Calculated properties

Task: estimate the r²SCAN result for the (100) facet of tetragonal ordered Hf0.5Ti0.5CuSn2 (space group P4mm, no. 99) (outermost layer TiCuSn2, subsurface HfCuSn2).
Answer: E_vac − E_F 4.5 eV